DFT results

With r2SCAN+rVV10, we obtain for Se2 Si1 Zn1 (Pnma) a formation energy of -0.5 eV atom⁻¹.

With r2SCAN+rVV10, we obtain for As7 S6 Sb1 (Pm) a V/N of 27 Å³ per atom.

With HSE06, we obtain for Tm(HCO2)3 (R3m) (remark: 4f levels left out) a calculated minimum direct band gap of 5.77 eV.

Calculations on Cu6 Na1 O18 Rh9 (P31m) (compare: mixture) with LDA against the same mixture relaxed again yield an energy above the competing phase assemblage in the local-density approximation of 34 meV atom⁻¹.

Calculations on Al2 Cu3 O6 Y1 (C2/m) with r²SCAN yield a formation energy of -2.3 eV atom⁻¹.

With DD-r2SCANH, we obtain for PrRhS3 (Pnma) (remark: 4f levels left out) a calculated VBM–CBM gap of 1.2 eV.

With r²SCAN, we obtain for As1 O5 Ta1 (C2) a formation energy of -2.2 eV atom⁻¹.

With r²SCAN, we obtain for Al1 Ga1 P2 (I-42d) a formation energy of -0.6 eV atom⁻¹.

Calculations on Al5 Ga1 O9(100) surface (C2/m) with the study of adsorption in HSE06+D4 (starting from r2SCAN's structures) yield an adsorption energy ΔE_F calculated with HSE06+D4 of 2.40 eV.

With r²SCAN, we obtain for Os10 Sc5 Ta3 Zr2(116) surface (I4/mmm) a WF of 4.0 eV.

With LDA, we obtain for Au3 Pd1 Y2 (P4mm) a mass per unit volume of 12.61 g cm⁻³ and a total density of states (TDOS) at E_F of 0.36 per eV per atom.

Calculations on Ba1 Ga1 Hf1 La1 O6(01-15) surface (R3) with r²SCAN yield a specific surface energy of 1.1 J/m^2.

With r2SCAN+U+rVV10, we obtain for Cr2 Cu1 O7(001) surface (P2_1) a specific surface energy of 0.2 J/m^2.

Calculations on B2 Lu1 Rh2(112) surface (I4/mmm) with r²SCAN yield a WF of 4.2 eV.

Calculations on Ti2BO (R-3m) with r²SCAN yield a bulk elastic modulus of 222 GPa.

With r²SCAN, we obtain for N4 Nb1 Sc1 Zr2 (P6_3/mmc) a mass per unit volume of 6.80 g cm⁻³, an energy above the convex hull of competing phases of 104 meV atom⁻¹, a cohesion energy of 6.93 eV atom⁻¹ and a total density of states (TDOS) at E_F of 0.26 per eV per atom.

With r²SCAN, we obtain for B7 Ba3 H1 O24 Si5 (P1) a V/N of 12 Å³ per atom.

Calculations on BaB2S (P4/nmm) with r2SCAN+rVV10, for its lowest face yield a surface energy of 0.31 J/m^2 and an E_vac − E_VBM for this surface of 4.46 eV.

Calculations on Li4Bi3SbSe8 (R-3m) with r2SCAN+rVV10 yield a formation energy of -0.8 eV atom⁻¹.

Calculations on As1 N47 W24(01-1) surface (P1) with r²SCAN yield a specific surface energy of 1.4 J/m^2.

With r²SCAN, we obtain for an O(i) center in O3 Sr2 Zn1 (Immm) a net cell magnetic moment change ΔM for one added O atom of 0.00 μ_B.

Calculations on cubic antiperovskite Ni3GaN with r²SCAN yield a formation energy of -0.2 eV atom⁻¹.

Calculations on Li3La8CuNb4O24 (P-1) with r²SCAN yield a G of 49 GPa and an E of 129 GPa.

With r2SCAN+rVV10, we obtain for Ag2 O11 Ta4 (R-3c) a G of 55 GPa and an E of 152 GPa.